Simulation summary

| compound | theory | remark | result |
|---|---|---|---|
| Cr adatom on Ta(100) | transition-state theory on r2SCAN+rVV10 | this method missed its lab check on barriers; functionals disagree on its spin | surface-diffusion hop rate per path, lowest-barrier direction, 25 °C 3.2e-05 s⁻¹; surface-diffusion hop rate per path, lowest-barrier direction, 100 °C 0.083 s⁻¹; surface-diffusion hop rate per path, lowest-barrier direction, 250 °C 650 s⁻¹; surface-diffusion hop rate per path, lowest-barrier direction, 400 °C 93000 s⁻¹ |
| Ag/Ti(0001) (single adatom, 3% biaxial compression) | transition-state theory on RPBE | not checked against measurements; a barrier under about 0.01 eV isn't resolved; the program warned about an electronic state; the clean slab's structure differs between functionals; the prefactor is assumed, and may be tenfold off; only a scale, as the barrier is under 3 kT | surface-diffusion hop rate per path, lowest-barrier direction, 25 °C 5.1e+12 s⁻¹; surface-diffusion hop rate per path, lowest-barrier direction, 100 °C 6.7e+12 s⁻¹; surface-diffusion hop rate per path, lowest-barrier direction, 250 °C 9.8e+12 s⁻¹; surface-diffusion hop rate per path, lowest-barrier direction, 400 °C 1.3e+13 s⁻¹ |
| single W adatom on Ru(0001) with 0.25 ML Zn substituted into the top layer | transition-state theory on RPBE with PBEsol's prefactor | not checked against measurements; the added element's arrangement is assumed | surface-diffusion hop rate per path, lowest-barrier direction, 25 °C 7.1e-18 s⁻¹; surface-diffusion hop rate per path, lowest-barrier direction, 100 °C 6.3e-12 s⁻¹; surface-diffusion hop rate per path, lowest-barrier direction, 250 °C 3.8e-05 s⁻¹; surface-diffusion hop rate per path, lowest-barrier direction, 400 °C 0.22 s⁻¹ |
| a single Si adatom on bare InAs(110) | transition-state theory on rev-vdW-DF2 with r2SCAN+rVV10's prefactor | the same calculation in r2SCAN+rVV10 missed its lab check on barriers; the adatom is metastable, as it's lower once it enters or rearranges the surface | surface-diffusion hop rate per path, lowest-barrier direction, 25 °C 2200 s⁻¹; surface-diffusion hop rate per path, lowest-barrier direction, 100 °C 180000 s⁻¹; surface-diffusion hop rate per path, lowest-barrier direction, 250 °C 2.5e+07 s⁻¹; surface-diffusion hop rate per path, lowest-barrier direction, 400 °C 4e+08 s⁻¹ |
| single Sn adatom on clean GaN(101̄0) | transition-state theory on PBEsol with r2SCAN+rVV10's prefactor | the same calculation in r2SCAN+rVV10 missed its lab check on barriers | surface-diffusion hop rate per path, lowest-barrier direction, 25 °C 1.1e+06 s⁻¹; surface-diffusion hop rate per path, lowest-barrier direction, 100 °C 2.1e+07 s⁻¹; surface-diffusion hop rate per path, lowest-barrier direction, 250 °C 5.9e+08 s⁻¹; surface-diffusion hop rate per path, lowest-barrier direction, 400 °C 3.7e+09 s⁻¹ |
| a single Al adatom on monolayer 1T-HfS2 | transition-state theory on HSE06//r2SCAN+rVV10 with r2SCAN+rVV10's prefactor | the same calculation in r2SCAN+rVV10 missed its lab check on barriers; the program warned about an electronic state; may depend on the cell and k-mesh; only a scale, as the barrier is under 3 kT | surface-diffusion hop rate per path, lowest-barrier direction, 400 °C 2.6e+11 s⁻¹ |
| Sb adatom on Zn(0001) | transition-state theory on PBEsol with r2SCAN+rVV10's prefactor | the same calculation in r2SCAN+rVV10 missed its lab check on barriers; only a scale, as the barrier is under 3 kT | surface-diffusion hop rate per path, lowest-barrier direction, 250 °C 1.5e+11 s⁻¹; surface-diffusion hop rate per path, lowest-barrier direction, 400 °C 2.8e+11 s⁻¹ |
| a single Mn adatom on Cu(110) | transition-state theory on PBEsol with r2SCAN+rVV10's prefactor | the same calculation in r2SCAN+rVV10 missed its lab check on barriers; only a scale, as the barrier is under 3 kT | surface-diffusion hop rate per path, lowest-barrier direction, 400 °C 1.1e+11 s⁻¹ |
| single Mo adatom on monolayer h-BN under 3% of biaxial tension | transition-state theory on PBEsol | the same calculation in r2SCAN+rVV10 missed its lab check on barriers; a barrier under about 0.01 eV isn't resolved; a closer site of lower spin may have been missed; the prefactor is assumed, and may be tenfold off; only a scale, as the barrier is under 3 kT | surface-diffusion hop rate per path, lowest-barrier direction, 25 °C 6.2e+12 s⁻¹; surface-diffusion hop rate per path, lowest-barrier direction, 100 °C 7.8e+12 s⁻¹; surface-diffusion hop rate per path, lowest-barrier direction, 250 °C 1.1e+13 s⁻¹; surface-diffusion hop rate per path, lowest-barrier direction, 400 °C 1.4e+13 s⁻¹ |
| one Ta atom adsorbed on the Mo(110) slab with an applied equibiaxial tensile strain of 3% | transition-state theory on PBEsol with r2SCAN+rVV10's prefactor | not checked against measurements | surface-diffusion hop rate per path, lowest-barrier direction, 25 °C 190 s⁻¹; surface-diffusion hop rate per path, lowest-barrier direction, 100 °C 18000 s⁻¹; surface-diffusion hop rate per path, lowest-barrier direction, 250 °C 3.3e+06 s⁻¹; surface-diffusion hop rate per path, lowest-barrier direction, 400 °C 5.9e+07 s⁻¹ |
| a single Bi adatom on Rh(110) | transition-state theory on PBEsol | the same calculation in r2SCAN+rVV10 missed its lab check on barriers | surface-diffusion hop rate per path, lowest-barrier direction, 25 °C 670 s⁻¹; surface-diffusion hop rate per path, lowest-barrier direction, 100 °C 48000 s⁻¹; surface-diffusion hop rate per path, lowest-barrier direction, 250 °C 6.4e+06 s⁻¹; surface-diffusion hop rate per path, lowest-barrier direction, 400 °C 9.5e+07 s⁻¹ |
| a single Ge adatom on TiN(111), with a full layer of O in the places of the next N | transition-state theory on r2SCAN+rVV10 | this method missed its lab check on barriers; an idealized termination | surface-diffusion hop rate per path, lowest-barrier direction, 25 °C 6.3e+07 s⁻¹; surface-diffusion hop rate per path, lowest-barrier direction, 100 °C 5.6e+08 s⁻¹; surface-diffusion hop rate per path, lowest-barrier direction, 250 °C 6.7e+09 s⁻¹; surface-diffusion hop rate per path, lowest-barrier direction, 400 °C 2.7e+10 s⁻¹ |
| a single Ge adatom on W(110) | transition-state theory on r2SCAN+rVV10 | this method missed its lab check on barriers | surface-diffusion hop rate per path, lowest-barrier direction, 25 °C 3.9 s⁻¹; surface-diffusion hop rate per path, lowest-barrier direction, 100 °C 960 s⁻¹; surface-diffusion hop rate per path, lowest-barrier direction, 250 °C 510000 s⁻¹; surface-diffusion hop rate per path, lowest-barrier direction, 400 °C 1.7e+07 s⁻¹ |
| single Sn adatom on bare CoSi2(111), ending in a Si-Co-Si trilayer | transition-state theory on r2SCAN+rVV10 | this method missed its lab check on barriers | surface-diffusion hop rate per path, lowest-barrier direction, 25 °C 56 s⁻¹; surface-diffusion hop rate per path, lowest-barrier direction, 100 °C 7400 s⁻¹; surface-diffusion hop rate per path, lowest-barrier direction, 250 °C 2e+06 s⁻¹; surface-diffusion hop rate per path, lowest-barrier direction, 400 °C 4.3e+07 s⁻¹ |
| Au adatom on Zr(0001) | transition-state theory on PBEsol | the same calculation in r2SCAN+rVV10 missed its lab check on barriers | surface-diffusion hop rate per path, lowest-barrier direction, 25 °C 1.1e+10 s⁻¹; surface-diffusion hop rate per path, lowest-barrier direction, 100 °C 3e+10 s⁻¹ |
| single Sb adatom on 1L-WSe₂ | transition-state theory on PBEsol with r2SCAN+rVV10's prefactor | the same calculation in r2SCAN+rVV10 missed its lab check on barriers; a closer site of lower spin may have been missed; only a scale, as the barrier is under 3 kT | surface-diffusion hop rate per path, lowest-barrier direction, 25 °C 9.4e+10 s⁻¹; surface-diffusion hop rate per path, lowest-barrier direction, 100 °C 1.3e+11 s⁻¹; surface-diffusion hop rate per path, lowest-barrier direction, 250 °C 1.8e+11 s⁻¹; surface-diffusion hop rate per path, lowest-barrier direction, 400 °C 2.1e+11 s⁻¹ |
| Os adatom on Ni(111) | transition-state theory on RPBE | the same calculation in r2SCAN+rVV10 missed its lab check on barriers; only a scale, as the barrier is under 3 kT | surface-diffusion hop rate per path, lowest-barrier direction, 25 °C 1.1e+11 s⁻¹; surface-diffusion hop rate per path, lowest-barrier direction, 100 °C 1.9e+11 s⁻¹; surface-diffusion hop rate per path, lowest-barrier direction, 250 °C 3.7e+11 s⁻¹; surface-diffusion hop rate per path, lowest-barrier direction, 400 °C 5.3e+11 s⁻¹ |
| single Mn adatom on single-layer WS₂ with its in-plane lattice constant expanded by 1.5% in both directions | transition-state theory on PBEsol with r2SCAN+rVV10's prefactor | the same calculation in r2SCAN+rVV10 missed its lab check on barriers; a closer site of lower spin may have been missed; functionals disagree on its spin | surface-diffusion hop rate per path, lowest-barrier direction, 25 °C 1.5e+06 s⁻¹; surface-diffusion hop rate per path, lowest-barrier direction, 100 °C 3.1e+07 s⁻¹; surface-diffusion hop rate per path, lowest-barrier direction, 250 °C 9.8e+08 s⁻¹; surface-diffusion hop rate per path, lowest-barrier direction, 400 °C 6.6e+09 s⁻¹ |
| lone palladium adatom on otherwise adsorbate-free β-Si₃N₄(0001) | transition-state theory on rev-vdW-DF2 with r2SCAN+rVV10's prefactor | the same calculation in r2SCAN+rVV10 missed its lab check on barriers; the surface is metastable, as it has a lower form | surface-diffusion hop rate per path, lowest-barrier direction, 25 °C 1.2e-21 s⁻¹; surface-diffusion hop rate per path, lowest-barrier direction, 100 °C 7.5e-15 s⁻¹; surface-diffusion hop rate per path, lowest-barrier direction, 250 °C 4.3e-07 s⁻¹; surface-diffusion hop rate per path, lowest-barrier direction, 400 °C 0.0085 s⁻¹ |
| lone rhodium adatom on otherwise adsorbate-free β-Mo₂N(001) | transition-state theory on r2SCAN+rVV10 with rev-vdW-DF2's prefactor | this method missed its lab check on barriers; the slab's magnetism may be an artefact | surface-diffusion hop rate per path, lowest-barrier direction, 25 °C 1.6e-05 s⁻¹; surface-diffusion hop rate per path, lowest-barrier direction, 100 °C 0.040 s⁻¹; surface-diffusion hop rate per path, lowest-barrier direction, 250 °C 290 s⁻¹; surface-diffusion hop rate per path, lowest-barrier direction, 400 °C 40000 s⁻¹ |
| Ni adatom on Hf(0001) | transition-state theory on PBEsol | the same calculation in r2SCAN+rVV10 missed its lab check on barriers | surface-diffusion hop rate per path, lowest-barrier direction, 25 °C 1.7e+08 s⁻¹; surface-diffusion hop rate per path, lowest-barrier direction, 100 °C 1.2e+09 s⁻¹; surface-diffusion hop rate per path, lowest-barrier direction, 250 °C 1.1e+10 s⁻¹; surface-diffusion hop rate per path, lowest-barrier direction, 400 °C 3.9e+10 s⁻¹ |
| Al/Pt(111) (single adatom, 3% biaxial compression) | transition-state theory on r2SCAN+rVV10 | not checked against measurements; probably depends on the cell's size; the prefactor is assumed, and may be tenfold off | surface-diffusion hop rate per path, lowest-barrier direction, 25 °C 3.7e+08 s⁻¹; surface-diffusion hop rate per path, lowest-barrier direction, 100 °C 3.3e+09 s⁻¹; surface-diffusion hop rate per path, lowest-barrier direction, 250 °C 4.3e+10 s⁻¹; surface-diffusion hop rate per path, lowest-barrier direction, 400 °C 1.9e+11 s⁻¹ |
| a single C adatom on Au(111) | transition-state theory on PBEsol with r2SCAN+rVV10's prefactor | the same calculation in r2SCAN+rVV10 missed its lab check on barriers | surface-diffusion hop rate per path, lowest-barrier direction, 25 °C 4600 s⁻¹; surface-diffusion hop rate per path, lowest-barrier direction, 100 °C 360000 s⁻¹; surface-diffusion hop rate per path, lowest-barrier direction, 250 °C 5.1e+07 s⁻¹; surface-diffusion hop rate per path, lowest-barrier direction, 400 °C 8.1e+08 s⁻¹ |
| a single Ni adatom on bare wurtzite ZnO(10-10) | transition-state theory on HSE06//r2SCAN+rVV10 with r2SCAN+rVV10's prefactor | the same calculation in r2SCAN+rVV10 missed its lab check on barriers; the adatom is metastable, as it's lower once it enters or rearranges the surface | surface-diffusion hop rate per path, lowest-barrier direction, 25 °C 7.8e+08 s⁻¹; surface-diffusion hop rate per path, lowest-barrier direction, 100 °C 4.4e+09 s⁻¹; surface-diffusion hop rate per path, lowest-barrier direction, 250 °C 3.1e+10 s⁻¹; surface-diffusion hop rate per path, lowest-barrier direction, 400 °C 9.3e+10 s⁻¹ |